{"compound": "LaCu2Ge2", "space_group": "I4/mmm", "system": "(100) surface, 6.3 Å film", "method": "DFT (PBEsol)", "density of states within about 0.2 eV of the Fermi level [states/eV per atom]": 0.562}